When Ag at the (11-24)[1-100] symmetric tilt grain boundary in hcp Ru (substituting for Ru, 1.55 solute atoms per nm²) is calculated with r2SCAN, the d_min(Ag-Ru) is 2.78 Å, the silver solute charge by Bader partitioning is -0.10 e and the GB expansion along the plane normal, referenced to the clean GB is 0.04 Å.
We ran r2SCAN+rVV10 on an isolated slab with 6 metal-atom layers built from bulk P21/c HfO₂ in the (111) orientation (unpassivated, 1 La on Hf sites plus 1 interstitial H per 49 Å² surface cell, dopants in the subsurface cation layer) (remark: not checked against measurements; the k-mesh can miss a band edge) and found that its E_vac − E_VBM at the surface closest to the dopants is 6.54 eV, its E_vac − E_VBM at the far surface is 6.83 eV, its electron affinity χ on the dopant side is 2.36 eV, its EEA at the face opposite the dopant side is 2.65 eV and its calculated energy gap (counting any surface states) is 4.18 eV.
When the band of the N-C stretch of CH3 bonded to N (mixed with the C-C stretch of CH3 bonded to C; the lower in wavenumber of 2 such; one mode per cell) at the reacting site before the step N-Hf(NH2)(NEtMe)2* + NH3 → N-Hf(NH2)2(NEtMe)* + HNEtMe (earlier: Hf(NEtMe)4 binds at N-H and loses NEtMe as HNEtMe, then NH3 replaces the grafted group's NEtMe with NH2, releasing HNEtMe) on (0001)-oriented β-Si₃N₄ with 6.0 NH₂ and 6.0 NH surface species per nm² (supercell cross-section 1.5 nm²) is calculated with rev-vdW-DF2 (remark: not checked against measurements), the IR intensity per cell from the dynamic dipole normal to the surface is 4.1 km/mol.
When a nearest-neighbor N_O–Hᵢ pair in cuprite Cu₂O (charge 0, Cs symmetry, local vibrational mode: the 3rd highest of 5, a bend or wag of H across its bond to N) is calculated with HSE06 at r2SCAN's lattice (remark: the structure may be metastable in r2SCAN), the harmonic vibrational frequency is 760 cm⁻¹.
We ran one-shot HSE06 on r2SCAN+rVV10 orbitals and geometries on a free-standing (100) film of 6 cation layers cut from α-PbO2-type (Pbcn) TiO2 (indexed on a 4.5 × 5.5 × 4.9 Å cell, with 1 HF taken up on each face per 27 Å² cell) (remark: not checked against measurements; sensitive to the arrangement of H; the k-mesh can miss a band edge) and found that its ionization energy averaged over both surfaces is 8.98 eV.
We ran r2SCAN on the Re_Zr defect in ordered Hf₀.₅Zr₀.₅O₂ [#65] and found that its QTAIM charge of the Re atom with the defect in the -3 charge state is 1.38 e.
We ran r2SCAN on an O atom (bonded to 2 In and 2 Zn; 3.45 Å from the defect) at an O vacancy with one H 2.0 Å away (charge -1; as H on metal; the missing O was bonded to 1 In, 1 Ga and 1 Zn; the metals nearest to the vacant site are Zn at 1.6 Å, Ga at 1.7 Å, In at 2.3 Å, Zn at 3.4 Å and In at 3.4 Å) in a-In–Ga–Zn–O with cation ratio In:Ga:Zn = 5:1:6 (remark: such values missed their lab check; a learned potential made the glass; it may ionize in a larger cell; metals trap two of the electrons, and in HSE06 such forms are almost never as stable as charge +1) and found that its C_Q(¹⁷O) is 2.39 MHz and its quadrupole asymmetry parameter η is 0.70.
When an O atom (bonded to 3 Ga; 3.00 Å from the defect) at an O vacancy holding two H (charge +2; as one H on metal and a hydroxyl; the missing O was bonded to 3 Ga; nearest metals Ga at 1.9 Å, Ga at 2.2 Å, Ga at 2.3 Å, In at 3.5 Å and Ga at 3.7 Å) in amorphous In-Ga-O with In:Ga = 1:5 is calculated with r2SCAN (remark: not checked against measurements; a learned potential made the glass; without the cell's charged background, about 0.2 eV higher per unit of positive charge; with the core hole its sign may differ), the O 1s binding energy shift without final-state effects, relative to the O average in the defect-free film is 0.18 eV and the initial-state chemical shift of the O 1s XPS binding energy from the same atom's defect-free value is 0.03 eV.
We ran transition-state theory on r2SCAN+rVV10 on the etch step *MoCl + *Cl → MoCl2(g) (the Mo is an adatom, and takes Cl from the terrace) on Mo(110) with a terrace Cl density of 3.6 per nm² (1.12 nm^2 surface supercell) (remark: not checked against measurements; a higher saddle may lie on the way; the products lie above the transition state) and found that its log10 k for crossing the barrier at 25 °C (k in s⁻¹) is 7.1, its log10 k for crossing the barrier at 250 °C (k in s⁻¹) is 9.6 and its log10 k for crossing the barrier at 600 °C (k in s⁻¹) is 11.0.
We ran harmonic transition-state theory on rev-vdW-DF2 on dissociation of adsorbed AlCl₃ into AlCl₂* and Cl* on the Al/Sc-terminated (111) surface of Al₃Sc at a Cp precoverage of 3.0 nm⁻² (cell cross-section 2.03 nm^2) (remark: this method missed its lab check on clean surfaces' barriers; the surface itself rearranges; the saddle has no imaginary mode on a rigid slab; may include a further rebuilding of the surface; may be too fast, as any rise to the separated fragments isn't counted) and found that its base-10 logarithm of the forward reaction rate constant in s⁻¹ at 200 °C is 9.0, its base-10 logarithm of the forward reaction rate constant in s⁻¹ at 300 °C is 9.6 and its base-10 logarithm of the forward reaction rate constant in s⁻¹ at 400 °C is 10.0.
When the Li_La defect in A-type La₂O₃ is calculated with DD-RSH-CAM (remark: this charge state isn't settled), the nearest-neighbour Li–O distance, charge state -2 is 2.04 Å and the displacement of Li from the lattice site in charge state -2 is 0.76 Å.
We ran r2SCAN on ordered Ti-for-W substitution (1 per 16 W sites) in W [#229] (uncharged W₁₅Ti ordered cell, symmetry Pm-3m) (remark: good to about 1 Å³) and found that its volume change per Ti atom relative to the pure host is -0.7 Å³.
We ran LDA on AlN in the flat-layer P6_3/mmc-type hexagonal structure (planarity imposed), with Be on 16.7% and Si on 16.7% of cation sites (fully relaxed Al₃₂Be₈Si₈N₄₈ supercell, one special quasi-random structure) (remark: not checked against measurements) and found that its unit-cell parameter a is 3.192 Å and its c-axis lattice parameter is 4.111 Å.
When interstitial H in amorphous In-Sn-Zn oxide (In:Sn:Zn = 3:1:2) (mean over sites) is calculated with DD-PBE0 (remark: a learned potential made the glass; not checked against measurements), the (+1/-1) transition level below the conduction band minimum (only hydride configurations counted for charge -1) is -0.92 eV.
When H transfer to the surface (SiH₂Cl₂* → SiHCl₂* + H*) on the Si-terminated Mo₃Si(110) slab with a preadsorbed O layer of 17.0 atoms nm⁻² (cell cross-section 1.35 nm^2) is calculated with r2SCAN+rVV10//rev-vdW-DF2 (remark: the same calculation in rev-vdW-DF2 missed its lab check on clean surfaces' barriers; the layer has a lower arrangement that the search missed; the barrier may be too high, as the path starts above the reactants' lowest state; the surface itself rearranges; counts from the reactant's rearranged layer; the top may be too high, as its layer is in a higher form than the reactant's; the search may have missed a lower arrangement of the layer; may include a further rebuilding of the surface; it binds differently on the clean surface), the coverage-induced shift of the transition-state energy from its clean-surface value, both relative to the gas phase is 7.45 eV.
When Nbᵢ diffusion in Ti₂N [#136] is calculated with r2SCAN, the magnetic moment of Nb at the transition state is 0 μB, the saddle-point relaxation volume is 15.2 Å³, the minimum Nb-Ti distance at the transition state is 2.31 Å and the minimum Nb-N distance at the transition state is 2.39 Å.
We ran RPBE on germanium at the coincidence-lattice interface of copper (111) with the nitrogen-terminated (0001) face of WC-type TaN (interfacial solute density of one atom per 0.66 nm², 4:3 surface cells in coincidence at 30°, TaN side strained by -0.6% and -0.6%) (remark: the same calculation in r2SCAN missed its lab check; an idealized interface, with no sites tried inside the TaN; the fracture surfaces are metastable) and found that its Rice-Wang change in work of separation per solute atom, solute on the TaN fracture surface (negative if embrittling) is -0.76 eV.
When Clᵢ diffusion in TaB₂ [#191] is calculated with r2SCAN (remark: not checked against measurements; the real crystal is probably full of vacancies, unlike this ideal one; the small cell strains the interstitial, raising its energy; the small cell strains the saddle, raising its energy), the migration barrier for 3D diffusion without ZPE correction is 1.03 eV and the ZPE-corrected migration barrier for 3D diffusion is 1.01 eV.
When a C dangling bond (backed by three Si, a C adatom over a second-layer C) with added Cl near the interface of SiO2 on the polar faces of 4H-SiC (0.4 Å into the amorphous SiO₂ from interface 1, the Si face (0001) of 4H-SiC against SiO₂) is calculated with HISS (remark: one site in one model; a lower structure may be missing; the passivant also bonds to other atoms; the defect moves or rebonds away from this site; the same calculation in HSE06 missed its lab check), the ε(+2/0) − E_VBM, 4H-SiC is 1.26 eV.
When a Tc substitutional on Ga in zinc-blende gallium arsenide [F-43m] (spin state with total moment 1 μB for defect charge +1 and 0 μB for defect charge 0) is calculated with HISS (remark: such values missed their lab check), the Eem for electron capture at q = +1 (vertical, if radiative) is 1.43 eV, the vertical absorption energy for exciting an electron from the defect at charge 0 to the conduction band is 1.59 eV, the vertical photoluminescence energy for hole capture at charge 0 is 0.13 eV and the vertical excitation energy from the VBM to the defect level, initial charge state +1 is 0.29 eV.
When the decomposition of SiH₃Cl* into SiH₃* and Cl* over Si-terminated C54 TiSi₂(111) with C₆H₆ preadsorbed at 1.7 × 10¹⁴ cm⁻² (cell cross-section 1.82 nm^2) is calculated with harmonic transition-state theory on RPBE//rev-vdW-DF2 (remark: a pose with a barely broken bond is lower; an adsorbed state may be short-lived; only an estimate, as no saddle converged; the reactant is unbound in this method, so this means little), the base-10 logarithm of the forward reaction rate constant in s⁻¹ at 200 °C is 10.5, the base-10 logarithm of the forward reaction rate constant in s⁻¹ at 300 °C is 10.8 and the base-10 logarithm of the forward reaction rate constant in s⁻¹ at 400 °C is 11.1.
We ran r2SCAN on GaSb (F-43m) with Si on 3.12% of the Ga sites (5.5×10²⁰ cm⁻³) (periodic array of neutral dopants, at the undoped r2SCAN+rVV10 lattice) (remark: not checked against measurements) and found that its shift of the Fermi level relative to the conduction band edge due to spin-orbit coupling (rigid-band undoped host, same electron count) is -0.003 eV.
When the reaction TaBr5* + H* → TaBr4* + HBr* on Si-terminated TaSi2(10-12) precovered with 13.8 H per nm² (1.53 nm² cell) is calculated with harmonic transition-state theory on optB88-vdW//rev-vdW-DF2 (remark: the same calculation in rev-vdW-DF2 missed its lab check on clean surfaces' barriers; it may split as it lands; the surface itself rearranges; the barrier may be too high, as the path starts above the reactants' lowest state; the layer rearranges into a higher form than its reference, and a lower one may exist; may be too fast, as any rise to the separated fragments isn't counted), the 200 °C forward rate constant per site at unit coverages, log10(k/s⁻¹) is -2.9, the 300 °C forward rate constant per site at unit coverages, log10(k/s⁻¹) is 0.0 and the 400 °C forward rate constant per site at unit coverages, log10(k/s⁻¹) is 2.0.
We ran RPBE//rev-vdW-DF2 on the reaction Ni(CO)₄(gas) + 2 Si₂H₆(gas) ⟶ NiSi₂(solid) + 4 CO(gas) + 2 H₂(gas) + 2 SiH₄(gas) (remark: this method missed its lab check, putting depositions too far uphill) and found that its E_elec(products) − E_elec(reactants) is 1.46 eV, its Gibbs free energy of reaction at 200 °C and 1 bar partial pressure of each gas is -1.65 eV, its Gibbs free energy of reaction at 300 °C and 1 bar partial pressure of each gas is -2.23 eV and its Gibbs free energy of reaction at 400 °C and 1 bar partial pressure of each gas is -2.81 eV.